Simulation summary

Compound  Symmetry  Case  Method  Remark  Result
ZrSi2  Cmcm  one F atom captured by the Si monovacancy, lowest-energy Si site, F coordinated by 2 Zr and 3 Si, vacancy formation energy included, F from HF releasing H2, Si referenced to the pure element  RPBE on rescaled r2SCAN geometries  not checked against measurements  E_sol (no ZPE) 1.36 eV; ZPE-corrected solution energy (ZPE from r2SCAN) 1.30 eV
diffusion of tungsten in bulk molybdenum  -  -  r²SCAN  this method missed its lab check  W_Mo–V_Mo pair migration barrier 1.65 eV
gas-phase ion-pair formation e⁻ + GeMe3(NMe2) → GeMe3⁻ + NMe2⁺ (rearranged) + e⁻  -  -  B2GP-PLYP-D3(BJ)//ωB97X-D3(BJ)  not checked against measurements  thermodynamic threshold energy at 0 K 7.86 eV
cyclo-C(CHO)CHCHCHCH adsorbed on Ir(100)  -  -  r2SCAN+rVV10//rev-vdW-DF2  the same calculation in rev-vdW-DF2 missed its lab check  formation energy referenced to gas-phase H2O, CH4 and H2 5.17 eV
the aqueous cleavage of the Si-N bond of Si(NHSiH3)2(NH2)-NH2 (a cluster model of silicon nitride) by OH⁻ with N(CH3)4⁺  -  3 further explicit waters, etchant at 1 mol/L, its parts already together, associative path  r2SCAN-D4/SMD//B3LYP-D4  this method missed its lab check; in ωB97M-V/SMD it lies below a neighboring minimum, so is no barrier from that side  Gibbs free energy of the second transition state (H transfer) relative to the separated reactants at 25 °C 17.7 kJ/mol
fluorinated wurtzite ZnO(10-10), with 11.9 F per nm²  -  C atom (in C5H7O2; bonded to H and 2 C) of reacted acetylacetone (enol) (split into C5H7O2 (on Zn) and H (on O)), coverage 0.75 per nm²  r2SCAN+rVV10  the surface is metastable, as it has a lower form; other products may be lower  C-H bond distance 1.08 Å; min. C-C bond distance 1.39 Å; longest C–C bond length 1.40 Å; height above the topmost non-hydrogen atom of the adsorbate-free surface 1.4 Å
PtAl2  Fm-3m  substitutional manganese impurity at the aluminum site (Mn_Al), chemical-potential range limited by precipitation of the pure elements or by vacancies forming spontaneously, without other compounds as competing phases  optB86b-vdW on r2SCAN geometries  not checked against measurements  Mn impurity formation energy in the Pt-rich limit, referenced to bulk Mn 0.13 eV; Mn impurity formation energy in the Al-rich limit, referenced to bulk Mn 1.46 eV
low-density amorphous structure of InGaZnO4 at 5.24 grams per cubic centimetre  -  O vacancy with one H 3.8 Å away (charge 0; as H on metal; the missing O was bonded to 1 In and 2 Zn; the metals nearest to the vacant site are Zn at 1.8 Å, In at 1.9 Å, Zn at 2.1 Å, Zn at 2.5 Å and Zn at 3.2 Å)  HSE06 on r2SCAN geometries  not checked against measurements; a learned potential made the glass; this form is never the stable one in HSE06  standard deviation of the complete electron paramagnetic resonance line shape from hyperfine coupling to indium, gallium and hydrogen nuclei 108.3 mT; overall ESR hyperfine broadening from In, Ga and H nuclei (standard deviation σ, single dominant nucleus excluded) 9.4 mT; PR_spin (fraction of cell, ≈170 atoms) 0.050
hexagonal GaN  -  iron-beryllium pair (Fe_Ga–Be_i), charge +1, spin 2, about Cs symmetry, nucleus: Ga with 4 N at 1.92 to 1.96 Å, 3.15 Å from the atom with the most spin, mean of 2 alike  r2SCAN on HSE06 geometries  -  ⁶⁹Ga quadrupole coupling constant 6.69 MHz; spin density integrated over the atom's Voronoi cell 0.010 electrons
amorphous In-Ga-Zn oxide (In:Ga:Zn = 1:3:6)  -  O atom (bonded to 1 Ga and 2 Zn; to 1 In, 1 Ga and 2 Zn without the defect; 3.49 Å from the defect) at interstitial H (charge -1; as a hydroxyl; nearest metals Zn at 2.3 Å, Zn at 2.4 Å, Ga at 2.6 Å, Zn at 2.6 Å and In at 3.0 Å)  LAK on r2SCAN geometries  such values missed their lab check; a learned potential made the glass; metals trap two of the electrons, and in HSE06 such forms are almost never as stable as charge +1; includes a lasting rearrangement of the glass  C_Q(¹⁷O) 4.26 MHz
amorphous MgSiO3  -  reaction Si-O + HCl → Si-Cl + H-O of one molecule with one Si-O bond, mean over 3 typical bonds  r2SCAN on r2SCAN+rVV10 geometries  the same calculation in r2SCAN+rVV10 missed its lab check on reaction energies; a learned potential made the glass; the search is unsure in glasses with a metal; many such bonds gave no path  E(product) − E(empty glass) − E(free molecule) 1.46 eV
gallium zinc oxide (amorphous, 1 Ga per 2 Zn)  -  O atom (neighbours Zn at 1.92 Å (which has 3 O), Zn at 1.95 Å (4 O), Zn at 1.97 Å (4 O), Zn at 2.10 Å (4 O); 2.84 Å from the defect) at an O vacancy holding one H (charge 0; as H on metal; the missing O was bonded to 4 Zn; nearest metals Zn at 1.5 Å, Zn at 1.6 Å, Zn at 1.8 Å, Zn at 2.4 Å and Zn at 3.5 Å)  LAK on r2SCAN geometries  not checked against measurements; a learned potential made the glass; this form is never the stable one in HSE06  ¹⁷O Fermi contact term -46.4 MHz; ¹⁷O hyperfine principal value (smallest in magnitude) -35.6 MHz; intermediate-magnitude principal value of the ¹⁷O hyperfine tensor -35.9 MHz; largest-magnitude ¹⁷O A-tensor principal component -67.6 MHz
Si2H6 adsorbate on the (010) face of fluorinated β-Ga2O3, 2.9 terminal F/nm² and 8.7 bridging F/nm²  -  molecularly adsorbed at 0.73 per nm²  r2SCAN+rVV10  the surface is metastable, as it has a lower form; at best metastable, as a reacted form is lower in r2SCAN+rVV10; some Bader basins are ill defined  sum of the net atomic Bader charges over the adsorbate 0.19 e
bixbyite Sc2O3  -  nitrogen-zirconium pair (N_O–Zr_Sc), charge -2, on the Sc site with 6 O at 2.08 to 2.16 Å, atom: Zr with 5 O at 2.08 to 2.38 Å and 1 N at 2.10 Å, part of the defect  r2SCAN ΔSCF  such values missed their lab check, which had only other elements  Zr 3d core-level binding energy shift relative to substitutional Zr on the Sc site in charge state +1 -2.64 eV; initial-state term of ΔEB(Zr 3d) (reference: Zr on the Sc site, defect charge +1) -1.82 eV; final-state relaxation contribution to the Zr 3d BE shift (reference: Zr on the Sc sublattice at charge +1) -0.82 eV
β-Si3N4(0001) with NH2 and NH coverages of 6.0 and 6.0 nm⁻²  -  etch step (*N)2(*NH)Si(CF3) + HF(g) → (*N)2(*NH)SiF + CHF3(g) (HF replacing CF3), simulation box with 1.50 nm² in-plane area  r2SCAN+rVV10  this method missed its lab check on barriers; a higher saddle may lie on the way; a lower path may exist  ΔE‡ relative to the adsorbed reactants 2.70 eV; TS energy relative to isolated reactants 1.93 eV; reverse barrier height measured from the adsorbed product state 4.00 eV
unsupported (100) nanosheet comprising 6 cationic layers of orthorhombic Pca21-ZrO2  -  polar axis c, 1×2 cell, bare, doped with 1 Y for Zr and 1 interstitial H per 51 Å² cell, dopants in the middle layers  PBEsol on r2SCAN+rVV10 geometries  not checked against measurements; the doped film is only metastable  doping energy with bixbyite Y2O3 and H2O as reservoirs and monoclinic ZrO2 as product phase 0.183 eV per Y; doping-induced change in vacuum-level offset (absolute value) 0.33 eV
α-Al2O3  R-3c  Zn on Al's site next to a vacancy of O, charge +2, spin 1/2, about C1 symmetry, nucleus: O with 3 Al at 1.87 to 2.02 Å and 1 Zn at 2.00 Å, with the most spin  HSE06  -  ¹⁷O principal hyperfine coupling constant (smallest in magnitude) 5.31 MHz; intermediate-magnitude principal value of the ¹⁷O hyperfine tensor 5.58 MHz; principal component of A(¹⁷O) with the largest absolute value -97.6 MHz; A_iso^core(¹⁷O) 28.8 MHz
one Sc adatom on free-standing monolayer h-BN with a four-atom hole (one N and its three neighbours) whose 6 rim atoms are replaced by O  -  as adsorbed, periodic sheet model with 68 atoms  HSE06+rVV10 on r2SCAN+rVV10 geometries  -  top filled electronic level, measured from the vacuum level on the side where the atom sits -2.92 eV; LUMO energy referenced to vacuum at the atom-bearing face -1.43 eV
amorphous In-Zn oxide (In:Zn = 1:2)  -  O atom (bonded to 1 In and 3 Zn; 3.48 Å from the defect) at interstitial H (charge +1; as a hydroxyl; nearest metals Zn at 2.5 Å, In at 2.6 Å, Zn at 2.6 Å, Zn at 2.6 Å and In at 3.0 Å)  r²SCAN  such values missed their lab check; a learned potential made the glass; includes a lasting rearrangement of the glass  C_Q(¹⁷O) 2.86 MHz; EFG asymmetry parameter η 0.85
InP  F-43m  fluorine interstitial at the P-core 30-degree Shockley partial, Burgers vector 1/6⟨112⟩, line along ⟨110⟩, glide plane (111), core structure: glide set, with its core atoms paired along the line, one defect per 16.7 Å of line  r²SCAN  -  distance between F and its closest neighboring atom at the core, charge -1 2.32 Å; net atomic charge of F at the dislocation core from Löwdin population analysis, charge state -1 -0.57 e; lowest-energy site to core center distance (q = -1) 0.3 Å; excess Voronoi volume of its most stable site in the clean dislocation core, for charge state -1 3.2 %
amorphous In-Ga-Zn-O (In:Ga:Zn = 2:1:3)  -  O atom (bonded to 1 In and 3 Zn; 2.51 Å from the defect) at an O vacancy (charge 0; the missing O was bonded to 1 Ga and 2 Zn; nearest metals Ga at 1.4 Å, Zn at 1.5 Å, Zn at 2.1 Å, Zn at 3.1 Å and In at 3.5 Å)  HSE06 on r2SCAN geometries  such values missed their lab check; a learned potential made the glass  C_Q(¹⁷O) -2.29 MHz
ZrO2 (Pca2₁)  -  (011) film, biaxial strain ε = +1%, uniform switching, oxygen passing through the cation planes via the Pbcm structure  r2SCAN+rVV10  -  volume per cation site at the transition state 33.39 Å^3; calculated band gap (at the transition state) 4.49 eV
reaction SiCl4* → SiCl3* + Cl* on Si-terminated Mo3Si(110) precovered with 4.4 Cl per nm²  -  slab area 1.35 × 10⁻¹⁴ cm² per cell  RPBE//rev-vdW-DF2  DFT didn't follow the whole path  reverse activation barrier from the separately adsorbed products 1.40 eV
gallium on the aluminum site near the interface of a-Al2O3 on a-InGaZn4O7  -  0.0 Å deep in the a-InGaZn4O7 layer measured from interface 2, bonded to 4 O  HISS  one site in one model; shallow levels aren't counted  most stable charge state over the full EF range of the a-InGaZn4O7 bandgap 0.00 e
antipolar Pbca-Hf0.5Zr0.5O2 with 12.5% of the host cations replaced by titanium  -  epitaxially strained to the (111) plane of the polar phase at -2% biaxial strain, in its own lowest-energy orientation, single Hf14Zr14Ti4O64 SQS  HSE06 on r2SCAN+rVV10 geometries  not checked against measurements  calculated band gap (counting any defect levels) 4.69 eV
ordered Hf0.5Zr0.5O2  Pc  scandium-hydrogen pair (Sc_Hf–H_i), polar orthorhombic phase, Hf and Zr in alternate (001) planes, charge +1, spin 1/2, about C1 symmetry, nucleus: Sc with 7 O at 2.05 to 2.32 Å and 1 H at 2.28 Å, part of the defect, 2.15 Å from the atom with the most spin  HSE06  not checked against measurements  eQV_zz/h at the ⁴⁵Sc nucleus -16.0 MHz; EFG asymmetry parameter η 0.88
adsorbate-free buckled-dimer Si(100)-p(2×2) surface  -  one impact of a neutral 75 eV Ar atom, incident along the surface normal, impact point 0.1 Å from the centre of the widest gap among the topmost atoms, path 2.00 Å from Si at 1.4 Å below the top and 0.10 Å from Si at 2.7 Å below the top, substrate at 0 K, depths relative to the highest host atom, positive downward  r2SCAN molecular dynamics  the slab is thin for this impact; one trajectory, not a mean  projectile depth at 22.2 fs 1.67 Å; projectile depth at 23.1 fs 1.75 Å; projectile depth at 141.1 fs 4.08 Å; projectile depth at 290.4 fs 2.52 Å; projectile depth at 494.4 fs -0.01 Å; projectile depth at 623.4 fs -2.51 Å
gaseous ZnMe(OSiH3)  -  name: methyl(siloxo)zinc  G0W0@ωB97X-D3(BJ)//ωB97X-D3(BJ)  -  binding energy of occupied level 1 counted down from the HOMO, degenerate levels counted once 10.8 eV
α-quartz SiO2  -  germanium-zirconium pair (Ge_Si–Zr_Si), charge -1, spin 1/2, about C1 symmetry, nucleus: Zr with 5 O at 1.92 to 2.57 Å, part of the defect, 3.15 Å from the atom with the most spin  DD-PBE0 on HSE06 geometries  a lower, rearranged state exists; the isotropic part is numerically unsure by about 3 MHz; the isotropic part lacks core polarization  isotropic hyperfine parameter a for zirconium-91 -2.04 MHz
amorphous In-Ga-Zn-O (In:Ga:Zn = 2:3:1)  -  O atom (bonded to 1 In and 2 Ga; 2.63 Å from the defect) at an O vacancy (charge +2; the missing O was bonded to 2 In and 1 Ga; nearest metals In at 1.7 Å, Ga at 2.1 Å, In at 2.5 Å, Ga at 2.8 Å and Zn at 3.0 Å)  r²SCAN  such values missed their lab check; a learned potential made the glass; includes a lasting rearrangement of the glass  C_Q(¹⁷O) 5.62 MHz; EFG asymmetry parameter η 0.51
clean (0001) surface of cobalt  -  P atom (bonded to 3 H, and to 2 Co of the surface) of intact adsorbed PH3, at a coverage of 1.19/nm²  RPBE ΔSCF on r2SCAN+rVV10 geometries  its lab check passed, but had no case like this; at best metastable, as a reacted form is lower  P 2p3/2 BE (vs. EF, one-point calibration to experiment) 130.31 eV
conversion of adsorbed TiF4 and adsorbed SiH3 into adsorbed TiF3 and adsorbed SiH3F on Si/Ti-terminated Ti5Si3(0001)  -  -  r2SCAN+rVV10//rev-vdW-DF2  the same calculation in rev-vdW-DF2 missed its lab check; run without spin, with rev-vdW-DF2's change with spin added; the program warned about an electronic state; only an estimate, as no saddle converged  Ea relative to separately adsorbed reactants 0.86 eV